Computed values

Formula; Symmetry; Method; Remark; Energy of mixing from Co3AgAl4 and Co3IrAl4 in the Im-3m structure [meV/atom]
AgAl8Co6Ir; Pm-3m, #221; r²SCAN; doubtful: it includes the strain energy of another functional's geometry; -1.249